At the PET-OMAD-S (machine-learned potential) level, trigonal B2NP in P3m1 shows a V/N of 8.7 Å3/atom.

According to HSE06@PBE, Hf3S4Se2 in P3m1 has a computed E_gap of 1.34 eV.